{"compound": "Pb7S5Se2", "space_group": "R-3m", "system": "neutral Pb vacancy (site 3 of 4), 42-atom cell, from the pure elements", "method": "PET-OMAD-S (machine-learned potential)", "defect formation enthalpy ΔHf [eV]": 1.52}
{"compound": "CaYS2", "system": "(110)-oriented film, approximately 11 Å thick, {100} in cubic notation, with barium replacing the outermost calcium", "method": "AM05", "remark": "doubtful: the pseudopotential, basis or grid may have caused an error", "D(E) averaged from about 0.2 eV below to about 0.2 eV above EF [states/eV per atom]": 0.468}
{"compound": "monoclinic Pb3SSe2", "space_group": "C2/c, #15", "system": "neutral Se_Pb center (site 2 of 2), 36 atoms per supercell, pure elements as reference", "method": "SOGGA", "remark": "doubtful: it includes the strain energy of another functional's geometry", "defect formation enthalpy ΔHf [eV]": 2.13}
{"compound": "cubic MgRhPdZn", "space_group": "F-43m, #216", "system": "Cd_Mg center, 1 in every 8 substituted", "method": "r²SCAN+SOC", "substitutional energy [eV]": 0.88}
{"compound": "trigonal MgBeZnTe3", "space_group": "P3m1, #156", "system": "(11-20) facet, 6.4 Å slab", "method": "r²SCAN+D3(BJ)", "VBM depth below vacuum [eV]": 5.70}
{"compound": "monoclinic Cs4BiSbO5", "space_group": "Cm, #8", "method": "DFT (PBEsol)", "largest normal-mode wavenumber at the simulation cell's Brillouin-zone center [1/cm]": 676.2}
{"compound": "orthorhombic ordered AlP0.2As0.2Sb0.6", "space_group": "Imm2, #44", "system": "(010) facet, 4.2 Å slab", "method": "hybrid DFT (HSE06)", "E_surf [J/m²]": 0.56}
{"compound": "monoclinic Ba4PtPdBr2", "space_group": "P2/m, #10", "system": "neutral V_Pt center, 32 atoms/cell", "method": "hybrid DFT (HSE06)", "D(E) averaged from about 0.4 eV below to about 0.4 eV above EF [states/eV per atom]": 0.497}
{"compound": "trigonal Ru4Co7Ni", "space_group": "P3m1, #156", "system": "Pt_Ru center (site 4 of 4), dopant: Pt, 25%", "method": "DFT (r2SCAN)", "D(E) averaged from about 0.4 eV below to about 0.4 eV above EF [states/eV per atom]": 0.961, "spin polarization near the Fermi level [%]": -27.29, "total magnetization of the cell [μB]": 13, "largest single-site spin moment (m_max) [μB]": 1.953}
{"compound": "Si2GeSn", "space_group": "I212121", "system": "neutral Si-on-Sn antisite, 32-atom cell, from the pure elements", "method": "hybrid DFT (HSE06)", "remark": "doubtful: it includes the strain energy of another functional's geometry", "defect formation enthalpy ΔHf [eV]": -0.17}
{"compound": "tetragonal LaIn6", "space_group": "P4/nbm, #125", "system": "(101) facet, 7.8 Å slab", "method": "MS-PBEl", "work function Φ [eV]": 3.87}
{"compound": "tetragonal MnSn4Te5", "space_group": "I4, #79", "system": "(110) facet, 13.8 Å slab", "method": "DFT (PBEsol)", "remark": "not the ground state", "magnetization M [μB per atom]": 0.50}
{"compound": "hexagonal Zr5Sb3S", "space_group": "P6_3/mcm, #193", "system": "Pb_Sb center, 1 in every 12 substituted", "method": "DFT (r2SCAN)", "D(E) averaged from about 0.4 eV below to about 0.4 eV above EF [states/eV per atom]": 0.534}
{"compound": "tetragonal Hf3Ti4N7", "space_group": "I4mm, #107", "method": "r²SCAN+SOC", "heat of formation [eV atom⁻¹]": -1.89}
{"compound": "tetragonal TaRuCo2", "space_group": "I4/mmm, #139", "system": "(100) facet, 3.7 Å slab", "method": "DFT (r2SCAN)", "remark": "doubtful", "E_surf [J/m²]": 2.61}
{"compound": "monoclinic Ta10W", "space_group": "C2/m, #12", "method": "HSE12s", "D(E) averaged from about 0.4 eV below to about 0.4 eV above EF [states/eV per atom]": 1.022}
{"compound": "monoclinic Pd4Cu3In2", "space_group": "C2/m, #12", "method": "optB88-vdW", "computed bandgap energy [eV]": 0.00}
{"compound": "SnAt2", "space_group": "P63mc", "system": "sheet, 2 layers", "method": "DFT (LDA)", "directionally averaged hole effective mass (harmonic mean) [m_e]": 0.939}
{"compound": "tetragonal Li2MgTiO4", "space_group": "I-4m2, #119", "method": "HSEsol", "computed bandgap energy [eV]": 3.46}
{"compound": "tetragonal RbMg4P2As", "space_group": "P4/mmm, #123", "system": "neutral V_Rb center, 32 atoms per supercell, pure elements as reference", "method": "hybrid DFT (HSE06)", "remark": "doubtful: it includes the strain energy of another functional's geometry", "defect formation enthalpy ΔHf [eV]": 3.31}
{"compound": "trigonal ordered Hf0.8Zr0.2S1.2Se0.8", "space_group": "P3m1, #156", "system": "neutral V_Se center (site 4 of 4), 45 atoms/cell", "method": "r²SCAN+D3(BJ)-ATM", "computed largest spacing between adjacent energy levels near the Fermi level [eV]": 0.718, "computed HOMO-LUMO energy gap ΔEHL [eV]": 0.000}
{"compound": "rhombohedral LaAuCu2", "space_group": "R3m, #160", "system": "(11-20) facet, 8.6 Å slab", "method": "r²SCAN+rVV10", "D(E) averaged from about 0.2 eV below to about 0.2 eV above EF [states/eV per atom]": 0.578}
{"compound": "HfCo4As2", "space_group": "P42/mnm", "method": "PET-OMat-S (machine-learned potential)", "heat of formation [eV atom⁻¹]": -0.39}
{"compound": "tetragonal Ti3Fe2Pd", "space_group": "P4/mmm, #123", "system": "(110) facet, 4.1 Å slab", "method": "hybrid DFT (HSE06)", "computed bandgap energy [eV]": 0.00}